First-principles data

formula & space group & theory & elastic shear modulus [GPa] & Young's modulus E [GPa] & Poisson ratio (ν) & ρ [g/cm3] & bulk modulus −V(∂P/∂V) [GPa] & elastic anisotropy (universal index) \\
\hline
Ni$_9$InGe$_2$ & P4/mmm, tetragonal & r²SCAN & 86.8 & 227 & 0.31 & 9.44 & 198 & 0.42 \\
Nb$_4$Al & Fmmm, orthorhombic & r²SCAN & 58.2 & 156 & 0.34 & 7.54 & 165 & 0.16 \\
LaPd$_3$Ga$_2$ & P6/mmm, hexagonal & r²SCAN & 51.8 & 137 & 0.32 & 9.04 & 125 & 0.05 \\
CaRhAl & Pnma, orthorhombic & r²SCAN & 29.0 & 77.9 & 0.34 & 4.86 & 83.1 & 1.0 \\
Mg$_3$ZrAg$_2$ & P4/mmm, tetragonal & r²SCAN & 36.9 & 94.2 & 0.28 & 5.38 & 69.9 & 1.1 \\
Ti$_6$WZn$_5$ & Cmmm, orthorhombic & r²SCAN & 55.6 & 146 & 0.31 & 7.16 & 130 & 3.6 \\
Hf2Cr3Mn & C2/m & r²SCAN & 74.1 & 178 & 0.20 & 9.85 & 99.1 & 0.14 \\
Cu$_2$Cr$_3$TiS$_8$ & R$\bar{3}$m, rhombohedral & r²SCAN & 39.5 & 104 & 0.32 & 4.04 & 95.8 & 0.04 \\
Zr$_2$PS$_2$ & R$\bar{3}$m, rhombohedral & r²SCAN+rVV10 & 31.6 & 78.8 & 0.25 & 4.40 & 44.2 & 3.4 \\
KVO2(SeO4)·3H2O & P21 & r²SCAN & 17.5 & 44.1 & 0.26 & 2.68 & 27.7 & 1.7 \\
Rb$_5$AuCl$_4$ & I4/mmm, tetragonal & r²SCAN+rVV10 & 8.0 & 20.7 & 0.30 & 3.53 & 17.2 & 3.9 \\
Ba$_2$ZnGe$_3$ & P6$_3$/mmc, hexagonal & r²SCAN & 30.7 & 75.6 & 0.23 & 5.56 & 46.8 & 0.11 \\